First-principles data

Compound & Space group & System & Functional & MLFF-predicted migration energy E_m for 3D diffusion of Cu_i [eV] \\
\hline
rock-salt NbC & Fm-3m & ion: Cu, by: interstitial, directions: 3 & a learned potential (on structures that it relaxed and DFT didn't) & 2.04 \\